{"formula": "Zr₄Ti₃N₇", "sg": "C2/m", "case": "(001) plane strained biaxially by -1%", "xc": "PBEsol", "cell volume per atom [Å^3/atom]": 10.6}
{"formula": "RuRhAl2", "sg": "P4/mmm", "case": "+2% uniaxial strain along [110], other dimensions held", "xc": "MACE-MPA-0 (machine-learned potential)", "remark": "without LO-TO splitting", "highest Γ-point phonon frequency [1/cm]": 346}
{"formula": "FeCoF₄", "sg": "Cmmm", "case": "under uniaxial strain of -2.4% in the [010] direction, other dimensions fixed", "xc": "vdW-DF-C09", "remark": "without LO-TO splitting", "highest Γ-point phonon frequency [1/cm]": 500}
{"formula": "BaHI", "sg": "P4/nmm", "case": "+3.38% [100]/[001] shear strain", "xc": "LDA", "remark": "without LO-TO splitting", "highest Γ-point phonon frequency [1/cm]": 822}
{"formula": "MgLiSn", "sg": "F-43m", "xc": "PBEsol", "unit-cell edge length a [Å]": 6.343, "theoretical density [g/cm^3]": 3.903, "average nearest-neighbor distance [Å]": 2.747, "shortest bond length from Li to its first coordination sphere [Å]": 2.747, "maximum first-shell Li–neighbour separation r_max [Å]": 2.747}
{"formula": "AlCu", "sg": "P4/mmm", "case": "(001) biaxial strain, ε∥ = +2.25%, ε⊥ = 0", "xc": "r2SCAN", "remark": "doubtful", "strain energy [meV per atom]": 11.57}
{"formula": "Sr2Bi2O5", "sg": "P21/c", "case": "on the lattice of Ba2Bi2O5", "xc": "HSE06@PBE", "calculated band gap Eg [eV]": 3.20}
{"formula": "WMo₃Te₈", "sg": "Pmm2", "case": "+1% uniaxial deformation along [100]", "xc": "rev-vdW-DF2", "maximum first-shell Te–neighbour separation r_max [Å]": 2.741, "average lateral strain [%]": -0.215}
{"formula": "Bi₂BrICl₄", "case": "two-dimensional structure", "xc": "RPBE", "remark": "doubtful", "valence band maximum below the vacuum level [eV]": 7.30}
{"formula": "wurtzite GaN", "case": "(0001) biaxial strain, ε∥ = +4.5%, ε⊥ = 0", "xc": "GFN1-xTB (tight binding)", "strain energy [meV per atom]": 34.80, "average in-plane stress (tensile positive) [GPa]": 8.596}
{"formula": "Y₂AgGa", "sg": "P4/mmm", "xc": "PBEsol", "cell volume per atom [Å^3/atom]": 22.4}
{"formula": "ZrRuCo₅Ge₆", "sg": "Cmm2", "xc": "PBEsol", "unit-cell edge length a [Å]": 4.980, "length of lattice vector b [Å]": 8.912, "cell length c [Å]": 7.724, "theoretical density [g/cm^3]": 8.938, "average nearest-neighbor distance [Å]": 2.429, "shortest bond length from Zr to its first coordination sphere [Å]": 2.632}